[HISS] F at an interstitial site in low-density amorphous InGaZnO4, ρ = 5.53 g cm⁻³, at a site where it rests at charge -1 as a fluoride ion, with F bonded to Zn at 1.95 Å, Zn at 2.08 Å, Fermi level at the conduction band minimum, against ½F2 (remark: a learned potential made the glass; not checked against measurements; one site in one model): E_form, charge state -1 = -3.62 eV
[r2SCAN+rVV10//rev-vdW-DF2] atomic Ru adsorbed on Al-terminated RuAl(100) (remark: the same calculation in rev-vdW-DF2 missed its lab check): ΔEf (reference: Ru(s)) = 1.83 eV
[optB88-vdW//rev-vdW-DF2] CH3CH2C(C)O on Ru(10-15) (remark: the same calculation in rev-vdW-DF2 missed its lab check): formation energy w.r.t. CH4(g) + H2O(g) + H2(g) = 2.19 eV
[rev-vdW-DF2] SiN(CH3)2 on the mixed silicon/titanium-terminated Ti5Si3 (0001) surface (remark: this method missed its lab check; the program warned about an electronic state): formation energy relative to CH4(g), NH3(g), SiH4(g) and H2(g) = 0.02 eV